DFT results

According to transition-state theory on RPBE//r²SCAN+rVV10, the etch step CHF3(g) → CHF2 (on 1 Pt) + F (on 1 Pt) (CHF3 breaking its C-F bond) on pristine Pt(111) surface (simulation cell with a 1.07 nm² cross-section parallel to the surface) (remark: not checked against measurements; its electronic state is in doubt) has a log10 of the gas-surface reaction rate per open site in s⁻¹ at 1 Torr and 25 °C, gas phase as the initial state of -40.9, a log10 of the gas-surface reaction rate per open site in s⁻¹ at 1 Torr and 250 °C, gas phase as the initial state of -22.1 and a log10 of the gas-surface reaction rate per open site in s⁻¹ at 1 Torr and 600 °C, gas phase as the initial state of -11.8.
At the binary-encounter-Bethe (BEB) theory on Hartree-Fock orbitals with an ωB97M-V threshold level, gaseous HfCl3(OH) (name: trichloro(hydroxo)hafnium) (remark: not checked against measurements; Hartree-Fock's electronic state may differ from DFT's) shows a total electron-impact ionization cross section at 100 eV of 13.7 Å², a total electron-impact ionization cross section at 200 eV of 10.9 Å², a total electron-impact ionization cross section at 500 eV of 6.42 Å² and a total electron-impact ionization cross section at 1000 eV of 3.89 Å².
At the GGA-PBEsol level, the band of the O-H stretch of hydrogen-bonded OH bonded to two Al (the highest in wavenumber of 3 such; one mode per cell) at the reacting site after the step O-H* + MoF6 → O-MoF5* + HF on hydroxylated α-Al2O3(0001), with 15.3 bridging OH per nm² (1.4 nm² cell) (remark: such values missed their lab check in r2SCAN+rVV10; the product may have lower forms) shows an ω<sub>harm</sub> of 3687 cm-1.
At the GGA-PBEsol level, the Sc vacancy on Al/Sc-terminated L12 Al3Sc(211) (ideal cut, lowest-energy termination) (remark: the same calculation in r2SCAN missed its lab check on pure metals' adatoms) shows a migration energy E<sub>m</sub> for motion along [01-1] of 2.04 eV, an effective diffusion barrier along [01-1], formation energy plus migration barrier, stoichiometric crystal at 300 °C of 2.61 eV and a diffusion barrier along [01-1] measured from the lowest-energy metastable state on the pathway of 1.20 eV.
According to ωB97M-V//ωB97X-D3(BJ), gaseous Mo(OH)2I2 (remark: the singlet is spin-contaminated, so the true gap may be twice this) has a singlet–triplet energy difference (singlet minus triplet) of 36.1 kJ mol⁻¹.
According to r²SCAN+rVV10, a substrate-free HfO<sub>2</sub> film with a thickness of 6 cation layers, cut parallel to the (001) plane of the polar Pca21 crystal (polar axis ∥ c, 1×2 cell (52 Å²), per cell: 2 OH⁻ added on the (+) face, as many H⁺ on the (−) face, 2 mid-film Hf replaced by Dy, 1 O vacancy) (remark: not checked against measurements; the doped film is only metastable) has a solution energy (taking up bixbyite Dy2O3 and giving off monoclinic HfO2) of -0.118 eV per Dy.
According to HSE06 on r²SCAN+rVV10 geometries, a free-standing (111) slab of monoclinic (P21/c) Hf<sub>0.5</sub>Zr<sub>0.5</sub>O<sub>2</sub> with 2 cation layers (alternating Hf and Zr planes, 4 H<sub>2</sub>O adsorbed per 49 Å² cell on each surface) (remark: the same calculation in r2SCAN+rVV10 missed its lab check) has a surface energy σ (mean of both faces, relative to the crystal and free H2O at 0 K) of -0.1 J m⁻² and an adsorption energy per H<sub>2</sub>O relative to the bare film (negative if favorable) of -1.029 eV.
According to HSE06, Au substituting for Ga in InGaZnO<sub>4</sub> [P2/m] (Ga and Zn ordered in rows, charge +1, spin 1/2, about Cs symmetry, nucleus: O with 2 Zn at 2.00 Å, 1 Ga at 2.10 Å and 1 Au at 2.24 Å, with the most spin) has a ¹⁷O Fermi contact term of -61.8 MHz, an A<sub>dip</sub>(¹⁷O) (A∥ = A<sub>iso</sub> + 2A_dip) of -87.2 MHz, an eQV_zz/h at the ¹⁷O nucleus of -10.9 MHz, a quadrupolar asymmetry parameter η<sub>Q</sub> of 0.03, a local spin population from Voronoi analysis of 0.544 electrons and a s-orbital spin population in the atom's PAW sphere of 0.011 electrons.
According to GGA-PBEsol, Mn in an interstitial position in m-HfO<sub>2</sub> (lowest-energy state along the hop path) (remark: not checked against measurements) has a trace of the relaxation volume tensor for q = +2, E<sub>F</sub> at the VBM of 6.0 Å3 and a V<sub>rel</sub> (q = +2, E<sub>F</sub> = CBM) of 9.0 Å3.
According to scalar-relativistic PBE0, a pair of neutral Ti and W atoms in vacuum (lowest state found, head-on (180° c.m. scattering), c.m. energies) (remark: not checked against measurements; lacks spin-orbit coupling, which matters here) has a closest-approach distance at 1 eV of 1.635 angstrom, a closest-approach distance at 3 eV of 1.567 angstrom, a closest-approach distance at 10 eV of 1.435 angstrom, a closest-approach distance at 30 eV of 1.265 angstrom and a closest-approach distance at 100 eV of 1.043 angstrom.
In experiments on GaAs (F-43m), the defect level above the valence band is 0.114 eV (for Mn, acceptor, photoluminescence). At the HSE06 level, Mn substituting for Ga in zinc-blende GaAs [F-43m] (global-minimum configuration found for each charge state) shows an acceptor ionization energy (0/−) of 0.07 eV, a pressure coefficient of the (0/-1) transition level relative to the valence band maximum of 4 meV/GPa and a shift per unit pressure of the (0/-1) trap depth measured from the conduction band edge, E<sub>C</sub> − E<sub>T</sub> of 113 meV/GPa.
At the LDA level, tin-doped Hf<sub>0.5</sub>Zr<sub>0.5</sub>O<sub>2</sub>, monoclinic P21/c polymorph, 6.25% cation-site doping (-2% biaxial strain relative to the polar phase's (001) plane, lowest-energy orientation for this phase, one Hf<sub>15</sub>Zr<sub>15</sub>Sn<sub>2</sub>O<sub>64</sub> SQS cell) (remark: not checked against measurements) shows an average clamped static dielectric constant of 17.5, a clamped static out-of-plane κ for the long axis along the film normal and the 2-fold axis in the film plane of 15.0, an orientationally averaged ε<sub>∞</sub> of 5.16, a smallest principal component of the clamped static dielectric tensor of 14.7, an intermediate principal value of the clamped static dielectric tensor of 18.3 and a largest principal static ε<sub>r</sub> at constant strain of 19.6.
At the PBE0-D3(BJ)/SMD//B3LYP-D4 with no outer waters and a literature proton hydration energy level, the ionization of [Pt(OH)<sub>4</sub>(H<sub>2</sub>O)<sub>2</sub>] in water to its conjugate base [Pt(OH)<sub>5</sub>(H<sub>2</sub>O)]⁻ and H⁺ (remark: the same calculation in ωB97M-V/SMD missed its lab check; the method's mean absolute error on like measurements is 4.1 log units) shows an acidity constant pK_a at 25 °C of 6.3.
At the r²SCAN ΔSCF on r²SCAN+rVV10 geometries level, a surface Co atom (bonded to 7 Si, and to Cl of the adsorbate; 0.5 Å below the adsorbate-free surface's top heavy atom) beside reacted SiMe2Cl2 (split into C2H6ClSi (on Co) and Cl (on Co and Si)) on adsorbate-free (111) surface of CoSi<sub>2</sub> with Si/Co/Si as its top three atomic layers (adsorbed at an areal density of 0.91/nm²) (remark: its lab check passed, but had no case like this; other products may be lower) shows a binding energy offset of the cobalt 2p3/2 photoemission peak from the substrate's own peak of -0.27 eV, an initial-state contribution to the substrate-referenced cobalt 2p3/2 binding-energy shift of -0.08 eV and a final-state contribution to the Co 2p3/2 core-level shift relative to the substrate peak of -0.19 eV.
According to r²SCAN+rVV10, baddeleyite-type TiO2 with 2 Hf for Ti in 8 formula units (one special quasirandom structure, stress-free, space group P1) (remark: not checked against measurements; the baddeleyite-type cell's phonons weren't tested) has an average bond length at the Ti sites of 2.002 angstrom, an effective co-ordination number of titanium of 6.4, an average bond length at the Hf sites of 2.092 angstrom and an effective co-ordination number of hafnium of 6.8.
According to PBEsol ΔSCF on r²SCAN+rVV10 geometries, a C atom (bonded to 3 H and C; one of 2 alike) of intact adsorbed iPrOH on bare, unpassivated (10-10) AlN (adsorbed at an areal density of 1.08/nm²) (remark: its lab check passed, but had no case like this; at best metastable, as a reacted form is lower) has a C 1s core-level binding energy (CLBE, from the surface's pre-adsorption vacuum level, aligned to one measured peak) of 290.50 eV.
At the rev-vdW-DF2 level, CCCC adspecies on the Al termination of Al<sub>3</sub>Ti(110) shows a shortest adsorbate-to-substrate C–Al bond distance of 1.96 angstrom, a shortest adsorbate-to-substrate C–Ti bond distance of 2.15 angstrom and a longest C-C bond length in the adsorbate of 1.45 angstrom.
According to r²SCAN, In on Ti's site in anatase TiO2 [I41/amd] (remark: this charge state isn't settled) has a distance between In and its nearest neighbor O in the +3 charge state of 2.02 angstrom, an off-center displacement of In (charge state +3) of 0.15 angstrom, a distance between In and its nearest neighbor O in the +2 charge state of 2.03 angstrom, an off-center displacement of In (charge state +2) of 0.03 angstrom, a distance between In and its nearest neighbor O in the 0 charge state of 2.06 angstrom and an off-center displacement of In (charge state 0) of 0.02 angstrom.
According to r²SCAN, zinc blende ZnO doped with 25% Mg on the cation sites (fully relaxed Zn<sub>36</sub>Mg<sub>12</sub>O<sub>48</sub> supercell, one special quasi-random structure) (remark: not checked against measurements) has a total energy difference with respect to the wurtzite phase of 21.7 meV per formula unit.
According to transition-state theory on rev-vdW-DF2//r²SCAN+rVV10, the reaction HfCp(NMe2)3 → Hf(C5H5)(NMe2)2* + NMe2* (HfCp(NMe2)3 = (cyclopentadienyl)tris(dimethylamido)hafnium) at a full inhibitor layer of trichloro(propyl)silane (bound by Si(nPr)Cl3 → SiC3H7Cl2* + Cl*; 2.0 per nm²) on pristine Cu(111) (at a gas pressure of 10 Pa, in a 1.48 nm² simulation cell) (remark: not checked against measurements; a product has no bond to the surface, and might desorb; an unconfirmed saddle; other bonds change too; the inhibitors move aside, over an unknown barrier; the product can fall back, so it assumes a further step that takes 1 s; with estimated vibrations) has a lg(r<sub>net</sub> / s⁻¹) per site, competing pathways excluded, T = 150 °C of -16.8, a lg(r<sub>net</sub> / s⁻¹) per site, competing pathways excluded, T = 250 °C of -16.0 and a lg(r<sub>net</sub> / s⁻¹) per site, competing pathways excluded, T = 350 °C of -16.2.
At the transition-state theory on HSE06-D3(BJ)//r²SCAN+rVV10 level, the reaction Ru(tmm)(CO)3 → RuC7H6O3* (in which the surface's Si-N bond parts; Ru(tmm)(CO)3 = tricarbonyl(trimethylenemethane)ruthenium) on amorphous Si<sub>3</sub>N<sub>4</sub> with 4.3 × 10¹⁴ F/cm² and 4.3 × 10¹⁴ NH/cm² (at a gas pressure of 10 Pa, in a 1.16 nm² simulation cell) (remark: r2SCAN+rVV10 missed its lab check on sticking probabilities; its edge-sharing tetrahedra may be unusually reactive; one patch of a glass that a learned potential made; the slab has a lower form; with estimated vibrations) shows a lg(k/s⁻¹) for the reaction starting from the adsorbed state, 250 °C of -7.0.
According to ωB97X-D3(BJ), the formation of Cr(OH)<sub>2</sub>Cl<sub>2</sub> from CrO<sub>2</sub>Cl<sub>2</sub> and H<sub>2</sub> via gas-phase addition has a H–H distance of the broken bond in the product of 4.03 angstrom, a MBO(H···H) in the product, broken bond of 0.00, a length of the newly formed H–O bond in the product of 0.97 angstrom, a Mayer bond order (MBO) of the newly formed H–O bond in the product of 0.92 and a charge on the chromium centre in the product by Hirshfeld partitioning of 0.67 e.
At the DD-RSH-CAM level, Ca on C's site in C [Fd-3m] shows a highest stable defect charge state of 2 e and a minimum stable charge q<sub>min</sub> of -2 e.
At the ωB97X-D3(BJ) level, gaseous MoCl5(NH2)⁻ (doublet, anion of: amidopentachloromolybdenum) shows a maximum Cl-Mo-N angle of 180 deg.
At the transition-state theory on HSE06-D3(BJ)//r²SCAN+rVV10 level, tricarbonyl(trimethylenemethane)ruthenium adsorbed on a full inhibitor layer of butyltrihydroxysilane (bound by Si(nBu)(OH)3 + H* → SiC4H11O2* + H2O; 2.8 per nm²) on non-crystalline SiO<sub>2</sub> with 4.1 surface OH groups per square nanometer (at a gas pressure of 10 Pa, in a 1.45 nm² simulation cell) (remark: not checked against measurements; one patch of a glass that a learned potential made; the slab has a lower form; with estimated vibrations) shows a log10 of the equilibrium site occupancy (fraction of sites) by the intact molecule at 250 °C, neglecting reactions of -8.0.
At the rev-vdW-DF2 level, the reaction Rh(acac)* → Rh* + acac* on Rh(211) (acac: acetylacetonate) shows a d<sub>TS</sub>(Rh-O), breaking bond of 2.38 angstrom, a ν<sub>imag</sub> of the transition state (magnitude, slab frozen) of 75 cm-1, a total net Bader charge of the adsorbed species in the TS geometry of -0.50 e and a ZPE difference between transition state and initial state of -0.06 eV.
According to rev-vdW-DF2 with HSE06 band edges, Si on O's site in YAG (Y3Al5O12) [Ia-3d] (with the pure elements as reservoirs) (remark: an unsure finite-size correction; not checked against measurements) has an E<sub>form</sub> (E<sub>F</sub> at midgap) of 7.91 eV and a stable charge state q at midgap E<sub>F</sub> of 4 e.
At the r²SCAN+rVV10 level, a substrate-free ZrO<sub>2</sub> film 6 cation layers thick, cut parallel to the (101) plane of the tetragonal P42/nmc crystal (indexed on a 3.6 × 3.6 × 5.2 Å cell, bare, doped with 1 Ti for Zr per 45 Å² cell, dopants in the second cation layer) (remark: not checked against measurements) shows a site-averaged titanium effective coordination number of 4.5, an average bond length d<sub>avg</sub> at the Ti site of 1.913 angstrom, an average Bader effective charge of Ti of 2.32 e and an average change in the vectors between bonded atoms far from any dopant of 0.01 angstrom.
According to transition-state theory on optB88-vdW//r²SCAN+rVV10, MoCl5 adsorbed on a full inhibitor layer of pyridine (bound by pyridine → C5H4N* + ½ H2; 4.7 per nm²) on bare W(110) (1.48 nm² cell) (remark: not checked against measurements; each molecule is taken to wait as the bound ion; the adsorbed precursor is ionized, so this holds only at about one per cell; with estimated vibrations) has an Arrhenius E<sub>des</sub> for intact molecular desorption at 400 °C of 1.91 eV, a common logarithm of k<sub>des</sub> in s⁻¹ for the molecularly adsorbed species leaving intact at 250 °C of -1.6, a common logarithm of k<sub>des</sub> in s⁻¹ for the molecularly adsorbed species leaving intact at 400 °C of 2.6 and a common logarithm of k<sub>des</sub> in s⁻¹ for the molecularly adsorbed species leaving intact at 550 °C of 5.2.
According to LC-ωPBE-D3(BJ)/SMD//B3LYP-D4, H<sub>3</sub>PO<sub>4</sub>-assisted hydrolysis of the Si–N bond of SiF-NH at a corner of the Si<sub>4</sub>(NH)<sub>6</sub> cage (silicon nitride cluster model, other corners H-terminated) in aqueous solution (3 additional explicit H₂O, etchant at 1 mol L⁻¹, associative reaction path) (remark: this method missed its lab check; in ωB97M-V/SMD it lies below a neighboring minimum, so is no barrier from that side) has a Gibbs free energy change from the isolated reactants to the second transition state (hydrogen transfer) at 25 °C of -6.3 kJ mol⁻¹ and a TS3 free energy referenced to the free reactants (H transfer, 25 °C) of -39.0 kJ mol⁻¹.
At the r²SCAN+rVV10 level, bis(ethylcyclopentadienyl)ruthenium adsorbed on a full inhibitor layer of butanethiol (bound by BuSH → C4H9S* + ½ H2; 5.7 per nm²) on pristine Ru(0001) (cell footprint 1.57 nm²) shows a min. d(H···H) between adsorbate and inhibitor of 2.16 angstrom, a height of the precursor's Ru relative to the undisturbed layer's topmost non-H atom of 3.6 angstrom and a q<sub>Bader</sub> of the adsorbed molecule of 0.01 e.
According to PBEsol + Boltzmann transport with a constant mean free path, SrNi<sub>4</sub>Sn<sub>2</sub> [I4/mcm] (cell and coordinates from the r²SCAN meta-GGA) (remark: the same calculation in r2SCAN missed its lab check) has an apparent carrier conc. n<sub>Hall</sub> at 295 K (from magnitude of avg. R<sub>H</sub>) of 6.96 ×10²² cm⁻³ and a μ<sub>Hall</sub>/ℓ (T = 295 K, MFP ℓ in nm) of 0.602 cm² V⁻¹ s⁻¹.